First-principles data

Q: What does hybrid DFT (HSE06) give for interstitial vanadium inside the layer in free-standing monolayer 2H-MoTe2 (remark: such sites, shapes and spins missed their lab check)?
A: The distance from the V atom to its nearest neighbour, Mo (charge -1) is 2.43 Å, the Bader charge of the V atom (charge -1) is 0.92 e, the distance from the V atom to its nearest neighbour, Mo (charge -2) is 2.57 Å and the Bader charge of the V atom (charge -2) is 0.98 e.